First-principles data

When CdSe (P63mc) at ambient pressure is measured, the density is 5.74 g/cm³ (300 K). At the r2SCAN meta-GGA level, rock-salt CdSe (under 0.5 GPa pressure) shows an a-axis lattice constant of 5.678 Å, a density ρ of 6.946 g/cm³, a ⟨dNN⟩ of 2.839 Å, a minimum distance from Se to its nearest neighbors of 2.839 Å, a maximum distance from Se to its first-shell neighbors of 2.839 Å and a relative volume change of -0.711 %.